crystal; space group; method; result; experiment
ZrSiO₄ (zirconium orthosilicate); No. 119; DFT (r2SCAN); "density 4.455 g/cm³; mean distance to the nearest neighbour 1.827 Å; lattice constant a 3.723 Å; lattice constant c 9.859 Å; mean distance from the Si site to its 6 nearest neighbours 1.832 Å"; ZrSiO4 (zircon, I41/amd): density = 4.6 g/cm³ (298 K)
Mg-Sc-Zn-Ag compound Mg₄Sc₄ZnAg; No. 65; DFT (r2SCAN); "density 3.453 g/cm³; mean distance to the nearest neighbour 2.962 Å; lattice constant a 4.808 Å; lattice constant b 18.74 Å; lattice constant c 4.808 Å; mean distance from the Ag site to its 8 nearest neighbours 2.911 Å"; -